First-principles data

At the DFT-PBE level, SiGe5N8 [Pm] (+1.6% uniaxial strain parallel to [010]) (remark: doubtful) shows a hole effective mass m_h* harmonically averaged over directions of 1.429 m0 and a strain-induced change in total energy of 3.472 meV/atom.
According to vdW-DF2, CdZn2SeTe2 [Cm] (+2.4% biaxial strain in the (010) plane, other dimensions held) has a CBM effective mass of 0.04 m0.
According to DFT (LDA), a two-dimensional crystal of SnO has a VBM depth below vacuum of 5.70 eV.
At the PET-OMat-S (machine-learned potential) level, Pb3C2Ge [I-4m2] shows a formation energy per atom of 1.13 eV atom⁻¹.
At the DFT-PBEsol level, a two-dimensional crystal of GeCrTe3 (under an in-plane biaxial strain of +3.2%) shows a net magnetic moment μ of 0.60 μB/atom.
At the MACE-MPA-0 (machine-learned potential) level, Zr2GeSiO8 [Cmmm] shows an average volume per atom of 11.0 Å³ per atom.
At the DFT-PBE level, MgZn2O3 [P3m1] ((10-10)-plane biaxial strain: -1.5%) shows a CBM effective mass of 0.23 m0.
According to rVV10, ThCo2 [P6/mmm] has a calculated E_gap of 0.00 eV.